ωB97X-D3(BJ) gives the protolytic elimination of HBr from TaBr4Cl + HCl to form TaBr3Cl2 in the gas phase a d(Ta-Br) for the reacting bond of reactant 1 of 2.41 angstrom, a Ta–Br Mayer bond order in the first reactant (reacting bond) of 1.23, a q(Ta) (Hirshfeld, reactant 1) of 0.50 e, a bond distance d(H–Cl) (reactant 2, reacting bond) of 1.28 angstrom and a Mayer bond order of the reacting H-Cl bond in the second reactant of 0.99. ωB97X-D3(BJ) gives the protolytic elimination of HBr from TaHBr4 + H2 to form TaH2Br3 in the gas phase a d(Ta-Br) for the reacting bond of reactant 1 of 2.41 angstrom, a Ta–Br Mayer bond order in the first reactant (reacting bond) of 1.21, a q(Ta) (Hirshfeld, reactant 1) of 0.47 e, an interatomic distance of the second reactant's H–H bond involved in the reaction of 0.76 angstrom and a Mayer bond index of the reacting H–H bond of the second reactant of 1.00.